First-principles data

## low-density a-InGaZnO4 (ρ = 5.53 g/cm³), nearest metal to an H on metal at an O vacancy holding two H (charge +2)
LAK ΔSCF on r²SCAN geometries results
remark: not checked against measurements; a learned potential made the glass; without the cell's charged background, about 0.2 eV higher per unit of positive charge; some sites include a lasting rearrangement of the glass
Ga 2p XPS binding-energy shift from the element's average in the defect-free film (mean over 4 Ga-occupied sites): 0.25 eV
Ga 2p BE shift vs. the defect-free film's Ga mean (lowest of 4 Ga sites): -0.06 eV
highest gallium 2p binding-energy shift among the 4 sites occupied by gallium, with that element's mean in the defect-free film taken as zero: 0.56 eV